First-principles data

In2MnAlO6 in P-6m2 (1 + 1 superlattice) was studied in r²SCAN, where its density of states within about 0.4 eV of the Fermi level equals 0.064 states/eV per atom, its spin polarisation near the Fermi level equals 88.53 % and its largest spin moment on one atom equals 3.710 μB.